DFT results

r2SCAN+rVV10 run on TlPb2Cl5 (P21/c, monoclinic) finished: rms displacement at 298 K (Tl, a) = 0.170 Å, rms displacement at 298 K (Tl, b) = 0.175 Å, rms displacement at 298 K (Tl, c) = 0.193 Å, rms displacement at 298 K (Pb, a) = 0.135 Å, rms displacement at 298 K (Pb, b) = 0.140 Å, rms displacement at 298 K (Pb, c) = 0.140 Å
r2SCAN meta-GGA run on PdCrSnO6 (P42nm, tetragonal) finished: rms displacement at 298 K (Pd, c) = 0.045 Å, rms displacement at 298 K (Pd, perpendicular to c) = 0.050 Å, rms displacement at 298 K (Cr, c) = 0.050 Å, rms displacement at 298 K (Cr, perpendicular to c) = 0.059 Å, rms displacement at 298 K (Sn, c) = 0.049 Å, rms displacement at 298 K (Sn, perpendicular to c) = 0.059 Å
r2SCAN meta-GGA run on GaSb3(PO4)6 (R3, rhombohedral) finished: rms displacement at 298 K (O, c) = 0.103 Å, rms displacement at 298 K (O, perpendicular to c) = 0.096 Å
r2SCAN+rVV10 run on UO2(O2)·4H2O (C2/c, monoclinic) finished: rms displacement at 298 K (H, a) = 0.170 Å, rms displacement at 298 K (H, b) = 0.215 Å, rms displacement at 298 K (H, c) = 0.182 Å
r2SCAN meta-GGA run on Li2SeO4·H2O (P21) finished: rms displacement at 298 K (Se, a) = 0.108 Å, rms displacement at 298 K (Se, b) = 0.102 Å, rms displacement at 298 K (Se, c) = 0.098 Å, rms displacement at 298 K (O, a) = 0.141 Å, rms displacement at 298 K (O, b) = 0.144 Å, rms displacement at 298 K (O, c) = 0.138 Å
r2SCAN+rVV10 run on Cd3Tl2Sb3 (C2/m, monoclinic) finished: rms displacement at 298 K (Sb, a) = 0.134 Å, rms displacement at 298 K (Sb, b) = 0.134 Å, rms displacement at 298 K (Sb, c) = 0.138 Å
r2SCAN meta-GGA run on AcOCl (P4/nmm, tetragonal) finished: rms displacement at 298 K (Ac, c) = 0.079 Å, rms displacement at 298 K (Ac, perpendicular to c) = 0.072 Å, rms displacement at 298 K (O, c) = 0.095 Å, rms displacement at 298 K (O, perpendicular to c) = 0.081 Å, rms displacement at 298 K (Cl, c) = 0.103 Å, rms displacement at 298 K (Cl, perpendicular to c) = 0.117 Å
r2SCAN+U run on Ti2WO6 (C2/m, monoclinic) finished: rms displacement at 298 K (Ti, a) = 0.077 Å, rms displacement at 298 K (Ti, b) = 0.071 Å, rms displacement at 298 K (Ti, c) = 0.083 Å, rms displacement at 298 K (W, a) = 0.050 Å, rms displacement at 298 K (W, b) = 0.053 Å, rms displacement at 298 K (W, c) = 0.048 Å
r2SCAN meta-GGA run on langasite-type Sr3Ga3NbSi2O14 finished: rms displacement at 298 K (Si, c) = 0.071 Å, rms displacement at 298 K (Si, perpendicular to c) = 0.073 Å, rms displacement at 298 K (O, c) = 0.090 Å, rms displacement at 298 K (O, perpendicular to c) = 0.100 Å
r2SCAN meta-GGA run on Cu2Ge(PO4)2(OH)2·4H2O (P21/c, monoclinic) finished: rms displacement at 298 K (Cu, a) = 0.085 Å, rms displacement at 298 K (Cu, b) = 0.114 Å, rms displacement at 298 K (Cu, c) = 0.086 Å, rms displacement at 298 K (Ge, a) = 0.067 Å, rms displacement at 298 K (Ge, b) = 0.091 Å, rms displacement at 298 K (Ge, c) = 0.072 Å
r2SCAN meta-GGA run on Sn2OF5 (C2/m, monoclinic) finished: rms displacement at 298 K (F, a) = 0.128 Å, rms displacement at 298 K (F, b) = 0.145 Å, rms displacement at 298 K (F, c) = 0.133 Å
r2SCAN meta-GGA run on D023 MnPd3 (I4/mmm, tetragonal) finished: rms displacement at 298 K (Mn, c) = 0.082 Å, rms displacement at 298 K (Mn, perpendicular to c) = 0.081 Å, rms displacement at 298 K (Pd, c) = 0.076 Å, rms displacement at 298 K (Pd, perpendicular to c) = 0.075 Å
r2SCAN meta-GGA run on LiSr4Si4N8F (P4nc, tetragonal) finished: rms displacement at 298 K (N, c) = 0.078 Å, rms displacement at 298 K (N, perpendicular to c) = 0.075 Å, rms displacement at 298 K (F, c) = 0.102 Å, rms displacement at 298 K (F, perpendicular to c) = 0.093 Å
r2SCAN meta-GGA run on SrPdTeO6 (P312) finished: rms displacement at 298 K (Sr, c) = 0.074 Å, rms displacement at 298 K (Sr, perpendicular to c) = 0.090 Å, rms displacement at 298 K (Pd, c) = 0.074 Å, rms displacement at 298 K (Pd, perpendicular to c) = 0.059 Å, rms displacement at 298 K (Te, c) = 0.074 Å, rms displacement at 298 K (Te, perpendicular to c) = 0.059 Å
r2SCAN meta-GGA run on shortite Na2Ca2(CO3)3 finished: rms displacement at 298 K (C, a) = 0.090 Å, rms displacement at 298 K (C, b) = 0.090 Å, rms displacement at 298 K (C, c) = 0.088 Å, rms displacement at 298 K (O, a) = 0.115 Å, rms displacement at 298 K (O, b) = 0.104 Å, rms displacement at 298 K (O, c) = 0.112 Å
r2SCAN meta-GGA run on monoclinic Li2SnO3 finished: rms displacement at 298 K (Li, a) = 0.155 Å, rms displacement at 298 K (Li, b) = 0.168 Å, rms displacement at 298 K (Li, c) = 0.142 Å, rms displacement at 298 K (Sn, a) = 0.062 Å, rms displacement at 298 K (Sn, b) = 0.062 Å, rms displacement at 298 K (Sn, c) = 0.076 Å
r2SCAN meta-GGA run on KBe2(BO3)F2 (R32) finished: rms displacement at 298 K (O, c) = 0.167 Å, rms displacement at 298 K (O, perpendicular to c) = 0.064 Å, rms displacement at 298 K (F, c) = 0.127 Å, rms displacement at 298 K (F, perpendicular to c) = 0.150 Å
r2SCAN meta-GGA run on Na2CoS2 (Ibam, orthorhombic) finished: rms displacement at 298 K (Na, a) = 0.151 Å, rms displacement at 298 K (Na, b) = 0.142 Å, rms displacement at 298 K (Na, c) = 0.164 Å, rms displacement at 298 K (Co, a) = 0.111 Å, rms displacement at 298 K (Co, b) = 0.121 Å, rms displacement at 298 K (Co, c) = 0.104 Å
r2SCAN meta-GGA run on Nb2V2C3 (C2/m, monoclinic) finished: rms displacement at 298 K (Nb, a) = 0.051 Å, rms displacement at 298 K (Nb, b) = 0.049 Å, rms displacement at 298 K (Nb, c) = 0.054 Å, rms displacement at 298 K (V, a) = 0.056 Å, rms displacement at 298 K (V, b) = 0.053 Å, rms displacement at 298 K (V, c) = 0.052 Å
r2SCAN meta-GGA run on Ni2Ge (Pnma) finished: rms displacement at 298 K (Ni, a) = 0.091 Å, rms displacement at 298 K (Ni, b) = 0.083 Å, rms displacement at 298 K (Ni, c) = 0.083 Å, rms displacement at 298 K (Ge, a) = 0.094 Å, rms displacement at 298 K (Ge, b) = 0.071 Å, rms displacement at 298 K (Ge, c) = 0.076 Å
r2SCAN meta-GGA run on Tc5Si3 (I4/mcm, tetragonal) finished: rms displacement at 298 K (Tc, c) = 0.071 Å, rms displacement at 298 K (Tc, perpendicular to c) = 0.060 Å, rms displacement at 298 K (Si, c) = 0.094 Å, rms displacement at 298 K (Si, perpendicular to c) = 0.060 Å
r2SCAN meta-GGA run on La3BiO7 (Cmcm, orthorhombic) finished: rms displacement at 298 K (O, a) = 0.110 Å, rms displacement at 298 K (O, b) = 0.125 Å, rms displacement at 298 K (O, c) = 0.088 Å
r2SCAN meta-GGA run on Nb2C (P-3m1, trigonal) finished: rms displacement at 298 K (Nb, c) = 0.051 Å, rms displacement at 298 K (Nb, perpendicular to c) = 0.054 Å, rms displacement at 298 K (C, c) = 0.064 Å, rms displacement at 298 K (C, perpendicular to c) = 0.060 Å
r2SCAN+U run on BiFePtO6 (P-31c, trigonal) finished: rms displacement at 298 K (O, c) = 0.087 Å, rms displacement at 298 K (O, perpendicular to c) = 0.076 Å
r2SCAN+rVV10 run on ordered Hf0.5Ti0.5S3 (Pm, monoclinic) finished: rms displacement at 298 K (S, a) = 0.094 Å, rms displacement at 298 K (S, b) = 0.099 Å, rms displacement at 298 K (S, c) = 0.100 Å
r2SCAN meta-GGA run on Ba3Ge6O9N4 (P3, trigonal) finished: rms displacement at 298 K (Ba, c) = 0.105 Å, rms displacement at 298 K (Ba, perpendicular to c) = 0.095 Å, rms displacement at 298 K (Ge, c) = 0.082 Å, rms displacement at 298 K (Ge, perpendicular to c) = 0.068 Å, rms displacement at 298 K (O, c) = 0.104 Å, rms displacement at 298 K (O, perpendicular to c) = 0.107 Å
r2SCAN meta-GGA run on alpha-SrCN2 finished: rms displacement at 298 K (N, a) = 0.123 Å, rms displacement at 298 K (N, b) = 0.127 Å, rms displacement at 298 K (N, c) = 0.108 Å
r2SCAN+U+rVV10 run on KMnBr3 (Pnma) finished: rms displacement at 298 K (Br, a) = 0.137 Å, rms displacement at 298 K (Br, b) = 0.129 Å, rms displacement at 298 K (Br, c) = 0.133 Å
r2SCAN+rVV10 run on La3AgGeTe7 (P63, hexagonal) finished: rms displacement at 298 K (Te, c) = 0.103 Å, rms displacement at 298 K (Te, perpendicular to c) = 0.104 Å
r2SCAN meta-GGA run on SrSn4 (Cmcm, orthorhombic) finished: rms displacement at 298 K (Sr, a) = 0.127 Å, rms displacement at 298 K (Sr, b) = 0.123 Å, rms displacement at 298 K (Sr, c) = 0.118 Å, rms displacement at 298 K (Sn, a) = 0.130 Å, rms displacement at 298 K (Sn, b) = 0.139 Å, rms displacement at 298 K (Sn, c) = 0.134 Å
r2SCAN meta-GGA run on VN (I41md, tetragonal) finished: rms displacement at 298 K (V, c) = 0.041 Å, rms displacement at 298 K (V, perpendicular to c) = 0.040 Å, rms displacement at 298 K (N, c) = 0.054 Å, rms displacement at 298 K (N, perpendicular to c) = 0.052 Å
r2SCAN+rVV10 run on La3CuSiSe7 (P63, hexagonal) finished: rms displacement at 298 K (Se, c) = 0.095 Å, rms displacement at 298 K (Se, perpendicular to c) = 0.092 Å